First-principles data

| crystal | space group | functional | result |
|---|---|---|---|
| Cs2RbTiBr6 | Pmmn | r2SCAN+U+rVV10 | shortest Ti–Br bond length 2.57 Å; shortest Rb–Br bond length 3.21 Å; shortest Cs–Br bond length 3.70 Å |
| Ni2Cu3 | R-3m | DFT (r2SCAN) | width of the hyperbolic region 0.00 eV; ⟨ε_2^inter⟩ (800–2500 nm) 37 |
| Sr2MgAg3 | Cm | DFT (r2SCAN) | enthalpy of formation -0.23 eV per atom |
| ZnTiV(PO4)3 | Cc | r2SCAN+U shifted to the HSE06 gap | calculated absorption onset energy minus bandgap 0.10 eV; energy at which direct absorption first reaches 10 per micrometre 2.97 eV; direct absorption coefficient at 589 nm 0.00 per μm; maximum theoretical PV efficiency for a 0.5-micrometer-thick absorber (direct absorption only) 7.2 % |
| Lu | P63/mmc | DFT (r2SCAN) | ε_2^inter(0.5 eV) 23; ε_2^inter(0.75 eV) 21; ε_2^inter(1 eV) 17; ε_2^inter(1.25 eV) 20; ε_2^inter(1.5 eV) 19; ε_2^inter(2 eV) 17 |
| La3Y5O12 | P1 | DFT (r2SCAN) | elastic stiffness constant C44 56.7 GPa; elastic stiffness constant C55 51.0 GPa; elastic stiffness constant C66 50.4 GPa; elastic stiffness constant C14 -1.8 GPa; elastic stiffness constant C15 -1.0 GPa; elastic stiffness constant C16 -1.0 GPa |
| NiRhGaAl | Pmmm | DFT (r2SCAN) | nickel 3d occupation number per atom 8.9; normalized first moment of the occupied Ni 3d projected density of states about E_F -2.35 eV; rhodium 4d occupation number per atom 8.5; normalized first moment of the occupied Rh 4d projected density of states about E_F -3.44 eV; gallium 4s occupation number per atom 1.0; normalized first moment of the occupied Ga 4s projected density of states about E_F -8.27 eV |
| ZrTiI6 | C2/m | r2SCAN+U+rVV10 | Ti spin moment magnitude (with SOC) 1.48 μ_B |
| C17H18Br2N2O | C2/c | hybrid DFT (HSE06) | calculated energy gap 2.90 eV |
| Zr2Ni2InBi | I-42d | hybrid DFT (HSE06) | calculated energy gap 0.50 eV |
| Ti4BCl6 | P-42_1m | r2SCAN+U | density of states effective mass for electrons 7.5 m_e; effective density of states at the conduction band edge at 300 K 5.1e+20 cm⁻³; ΔE to next CB (same spin) 0.00 eV; effective mass (holes) 4.0 m_e; density of states effective mass of holes 6.8 m_e; valence band effective density of states N_v at 300 K 4.4e+20 cm⁻³ |
| RbTbCdBr6 | P-31c | r2SCAN+rVV10 | shortest Cd–Br bond length 2.78 Å; shortest Tb–Br bond length 2.81 Å; shortest Rb–Br bond length 3.37 Å |